compound, symmetry, case, functional, result
VPt, P4/mmm, +1% uniaxial strain along [001], r2SCAN meta-GGA, mean transverse strain -0.235 %
Au3GaMg4, P4/mmm, -, r2SCAN+SOC, volume 17.7 Å³ per atom